At the MACE-MPA-0 (machine-learned potential) level, V4Ir (C2/m) shows a Voigt–Reuss–Hill shear modulus of 82.52 GPa, a VRH-averaged elastic modulus E of 220.5 GPa, a Poisson's ratio (Voigt–Reuss–Hill average) of 0.336, a speed of sound (longitudinal, polycrystalline) of 5.891 km s⁻¹, a vt (polycrystal) of 2.928 km s⁻¹ and a θD from elastic constants of 409.2 K. At the PET-OMat-S+D3(BJ) (machine-learned potential) level, Sr2ZnSbAs (Cmc21) shows a Voigt–Reuss–Hill shear modulus of 26.21 GPa, a VRH-averaged elastic modulus E of 63.54 GPa, a Poisson's ratio (Voigt–Reuss–Hill average) of 0.212, a speed of sound (longitudinal, polycrystalline) of 3.792 km s⁻¹, a vt (polycrystal) of 2.292 km s⁻¹ and a θD from elastic constants of 245.2 K. At the GFN1-xTB (tight binding) level, ordered Ga0.8Al0.2P (I-4m2) shows a Voigt–Reuss–Hill shear modulus of 38.71 GPa, a VRH-averaged elastic modulus E of 97.80 GPa, a stiffness matrix element C11 of 127.6 GPa, a stiffness matrix element C12 of 28.50 GPa, a stiffness matrix element C13 of 51.06 GPa and a stiffness matrix element C33 of 103.7 GPa. According to MACE-MPA-0 (machine-learned potential), SrAgO2 (P4/mmm) has a Voigt–Reuss–Hill shear modulus of 40.77 GPa, a VRH-averaged elastic modulus E of 104.9 GPa, a stiffness matrix element C11 of 214.2 GPa, a stiffness matrix element C12 of 78.99 GPa, a stiffness matrix element C13 of 20.59 GPa and a stiffness matrix element C33 of 120.7 GPa. At the PET-OMat-S (machine-learned potential) level, Ca6AgAuGa4 (I4/mmm) shows a Voigt–Reuss–Hill shear modulus of 23.25 GPa, a VRH-averaged elastic modulus E of 58.25 GPa, a stiffness matrix element C11 of 75.94 GPa, a stiffness matrix element C12 of 9.16 GPa, a stiffness matrix element C13 of 32.29 GPa and a stiffness matrix element C33 of 53.85 GPa. According to MACE-MPA-0 (machine-learned potential), Mg3Zr4Al (P4/mmm) has a Voigt–Reuss–Hill shear modulus of 24.56 GPa, a VRH-averaged elastic modulus E of 67.21 GPa, a stiffness matrix element C11 of 86.62 GPa, a stiffness matrix element C12 of 84.77 GPa, a stiffness matrix element C13 of 80.28 GPa and a stiffness matrix element C33 of 106.9 GPa. According to PET-OMAD-S+D3(BJ) (machine-learned potential), Li4SSe (R-3m) has a Voigt–Reuss–Hill shear modulus of 31.18 GPa, a VRH-averaged elastic modulus E of 74.63 GPa, a stiffness matrix element C11 of 83.37 GPa, a stiffness matrix element C12 of 20.24 GPa, a stiffness matrix element C13 of 19.11 GPa and a stiffness matrix element C33 of 85.81 GPa. At the MACE-MPA-0 (machine-learned potential) level, Ti5MoAl2C4 (P-3m1) shows a Voigt–Reuss–Hill shear modulus of 102.9 GPa, a VRH-averaged elastic modulus E of 250.8 GPa, a stiffness matrix element C11 of 340.2 GPa, a stiffness matrix element C12 of 120.7 GPa, a stiffness matrix element C13 of 62.41 GPa and a stiffness matrix element C33 of 215.9 GPa. According to MACE-MPA-0 (machine-learned potential), NaMgIrH6 (F-43m) has a Voigt–Reuss–Hill shear modulus of 35.60 GPa, a VRH-averaged elastic modulus E of 89.67 GPa, a stiffness matrix element C11 of 109.1 GPa, a stiffness matrix element C12 of 38.64 GPa, a stiffness matrix element C44 of 35.85 GPa and a Poisson's ratio (Voigt–Reuss–Hill average) of 0.260. At the rVV10 level, ZrSn2Se6 (P-3m1) shows a Voigt–Reuss–Hill shear modulus of 18.15 GPa, a VRH-averaged elastic modulus E of 46.33 GPa, a stiffness matrix element C11 of 97.57 GPa, a stiffness matrix element C12 of 26.38 GPa and a stiffness matrix element C13 of 16.42 GPa. According to Stillinger-Weber (force field), ordered HgSe0.75Te0.25 (Pmm2) has a Voigt–Reuss–Hill shear modulus of 17.25 GPa, a VRH-averaged elastic modulus E of 46.29 GPa, a Poisson's ratio (Voigt–Reuss–Hill average) of 0.342, a speed of sound (longitudinal, polycrystalline) of 2.954 km s⁻¹, a vt (polycrystal) of 1.448 km s⁻¹ and a θD from elastic constants of 156.8 K. According to PET-OMAD-S (machine-learned potential), CdGePAs (I212121) has a Voigt–Reuss–Hill shear modulus of 30.10 GPa, a VRH-averaged elastic modulus E of 78.26 GPa, a Poisson's ratio (Voigt–Reuss–Hill average) of 0.300, a speed of sound (longitudinal, polycrystalline) of 4.526 km s⁻¹, a vt (polycrystal) of 2.419 km s⁻¹ and a θD from elastic constants of 280.9 K. According to PET-MAD-S 1.6 (machine-learned potential), ZrWSn2Se3S5 (P1) has a Voigt–Reuss–Hill shear modulus of 23.24 GPa, a VRH-averaged elastic modulus E of 57.44 GPa, a Poisson's ratio (Voigt–Reuss–Hill average) of 0.236, a speed of sound (longitudinal, polycrystalline) of 3.632 km s⁻¹, a vt (polycrystal) of 2.135 km s⁻¹ and a θD from elastic constants of 241.9 K. At the SevenNet-0 (machine-learned potential) level, ScRhNi2 (P4/mmm) shows a Voigt–Reuss–Hill shear modulus of 39.64 GPa, a VRH-averaged elastic modulus E of 110.4 GPa, a stiffness matrix element C11 of 200.3 GPa, a stiffness matrix element C12 of 170.1 GPa, a stiffness matrix element C13 of 144.7 GPa and a stiffness matrix element C33 of 217.1 GPa. At the SevenNet-l3i5 (machine-learned potential) level, ordered In0.2Ga0.8Sb (I-4m2) shows a Voigt–Reuss–Hill shear modulus of 15.99 GPa, a VRH-averaged elastic modulus E of 39.80 GPa, a stiffness matrix element C11 of 50.32 GPa, a stiffness matrix element C12 of 10.11 GPa, a stiffness matrix element C13 of 17.72 GPa and a stiffness matrix element C33 of 41.69 GPa. At the PET-OMat-S (machine-learned potential) level, Sr2Pd2Au2Si3Ge (C2) shows a Voigt–Reuss–Hill shear modulus of 36.65 GPa, a VRH-averaged elastic modulus E of 95.75 GPa, a maximum zone-centre phonon frequency ω_max of the modelled cell of 324.5 cm⁻¹, an energy relative to the composition-weighted average of SrPdAuSi2 and SrPdAuGe2 in their I-4m2 forms of -0.926 meV/atom, a Poisson's ratio (Voigt–Reuss–Hill average) of 0.306 and a speed of sound (longitudinal, polycrystalline) of 4.090 km s⁻¹. At the PET-OMAD-S (machine-learned potential) level, Ba5SrS2Se4 (C2/m) shows a Voigt–Reuss–Hill shear modulus of 22.55 GPa, a VRH-averaged elastic modulus E of 57.16 GPa, a maximum zone-centre phonon frequency ω_max of the modelled cell of 191.8 cm⁻¹, an energy relative to the composition-weighted average of Ba3SSe2 and Sr3SSe2 in their Immm forms of 8.828 meV/atom, a Poisson's ratio (Voigt–Reuss–Hill average) of 0.267 and a speed of sound (longitudinal, polycrystalline) of 3.847 km s⁻¹. At the MACE-MPA-0 (machine-learned potential) level, LuNiZn4 (P-6m2) shows a Voigt–Reuss–Hill shear modulus of 52.86 GPa, a VRH-averaged elastic modulus E of 133.3 GPa, a stiffness matrix element C11 of 166.0 GPa, a stiffness matrix element C12 of 63.69 GPa, a stiffness matrix element C13 of 50.58 GPa and a stiffness matrix element C33 of 174.1 GPa. According to SevenNet-l3i5 (machine-learned potential), Sc4Ir3 (R-3m) has a Voigt–Reuss–Hill shear modulus of 29.95 GPa, a VRH-averaged elastic modulus E of 82.62 GPa, a stiffness matrix element C11 of 150.6 GPa, a stiffness matrix element C12 of 99.06 GPa, a stiffness matrix element C13 of 93.38 GPa and a stiffness matrix element C33 of 153.8 GPa. At the PET-OMAD-S (machine-learned potential) level, ordered Cs0.2Rb0.8Cl (Immm) shows a Voigt–Reuss–Hill shear modulus of 7.89 GPa, a VRH-averaged elastic modulus E of 20.24 GPa, a maximum zone-centre phonon frequency ω_max of the modelled cell of 149.4 cm⁻¹, a Poisson's ratio (Voigt–Reuss–Hill average) of 0.283, a speed of sound (longitudinal, polycrystalline) of 2.952 km s⁻¹ and a vt (polycrystal) of 1.625 km s⁻¹. According to MACE-MPA-0 (machine-learned potential), BSiAsN4 (R3) has a Voigt–Reuss–Hill shear modulus of 40.09 GPa, a VRH-averaged elastic modulus E of 108.6 GPa, a stiffness matrix element C11 of 246.4 GPa, a stiffness matrix element C12 of 85.48 GPa, a stiffness matrix element C13 of 66.00 GPa and a stiffness matrix element C33 of 198.0 GPa. At the SevenNet-0 (machine-learned potential) level, La6N2O2Se3S (Cm) shows a Voigt–Reuss–Hill shear modulus of 27.83 GPa, a VRH-averaged elastic modulus E of 70.94 GPa, a maximum zone-centre phonon frequency ω_max of the modelled cell of 466.9 cm⁻¹, an energy relative to the composition-weighted average of La3NOS2 and La3NOSe2 in their C2/m forms of 7.760 meV/atom, a Poisson's ratio (Voigt–Reuss–Hill average) of 0.275 and a speed of sound (longitudinal, polycrystalline) of 3.952 km s⁻¹. According to PBEsol, LiSr2NSe (P4/mmm) has a Voigt–Reuss–Hill shear modulus of 40.22 GPa, a VRH-averaged elastic modulus E of 97.00 GPa, a stiffness matrix element C11 of 131.4 GPa, a stiffness matrix element C12 of 28.58 GPa, a stiffness matrix element C13 of 20.25 GPa and a stiffness matrix element C33 of 99.63 GPa. At the PBEsol level, Ba2AuN (R3m) shows a Voigt–Reuss–Hill shear modulus of 16.69 GPa, a VRH-averaged elastic modulus E of 44.18 GPa, a stiffness matrix element C11 of 55.11 GPa, a stiffness matrix element C12 of 33.92 GPa and a stiffness matrix element C13 of 29.69 GPa.